Q: What does DFT-PBEsol give for SrInSn4 in Immm (remark: without LO-TO splitting)?
A: The highest zone-center phonon frequency is 133 cm-1.

Task: estimate the vdW-DF2 result for the (11-20) face of rock-salt SnTe (17.8 Å thick film).
Answer: ionization energy 4.74 eV

Task: estimate the DFT-r2SCAN result for the neutral V_Pt defect in Ba6Pt2Au in P-31m (pure-element reservoirs, 27-atom supercell) (remark: doubtful).
Answer: formation energy 2.13 eV

Task: estimate the r²SCAN+SOC result for Au substituting for Zn in Y2Pd4ZnSi3 in P-4m2 (1 in 4).
Answer: density of states within about 0.4 eV of the Fermi level 0.515 states/eV per atom

Q: What does DFT-PBEsol give for CaScCuSe3 in P2_1/m (remark: without LO-TO splitting)?
A: The highest zone-center phonon frequency is 272 cm-1.

Task: estimate the optB88-vdW result for PdAu17In9 in I4mm.
Answer: density of states within about 0.4 eV of the Fermi level 0.326 states/eV per atom

Q: What does HSE03 give for In6GaAs7 in Cm?
A: The calculated gap between filled and empty levels is 0.175 eV.

Task: estimate the DFT-HSE06 result for Ta4GaTe2Se2S4 in Imm2 (remark: doubtful: the cell and its end members may not have kept one structure).
Answer: energy of mixing from Ta4GaTe4S4 and Ta4GaSe4S4 in the F-43m structure -0.700 meV/atom